Calculated properties

Ge5Si3 (Cm), +1% biaxial strain in the (010) plane
functional: HSE
mean atomic volume: 22.1 Å³ per atom

orthorhombic Mg3Hf2ZrO9 (Cmmm, no. 65)
functional: HSE
mean atomic volume: 13.6 Å³ per atom

Ga3AsSb2 (P3m1)
functional: GGA-PBEsol
mean atomic volume: 26.6 Å³ per atom

tetragonal LiSr2AgO4 (P4/mmm, no. 123)
functional: PET-OMat-S+D3(BJ) (machine-learned potential)
mean atomic volume: 13.9 Å³ per atom

K2EuCdBiSb (I212121)
functional: r²SCAN
mean atomic volume: 37.0 Å³ per atom

SrH2PbO2Br2 (Cm)
functional: MACE-MPA-0+D3(BJ) (machine-learned potential)
mean atomic volume: 19.3 Å³ per atom

orthorhombic Mg2CdTe3 (Cmc21, no. 36)
functional: r²SCAN+D3(BJ)-ATM
mean atomic volume: 33.8 Å³ per atom

tetragonal YScInN3 (I4mm, no. 107), (001) plane strained biaxially by +1.6%
functional: r²SCAN
mean atomic volume: 13.3 Å³ per atom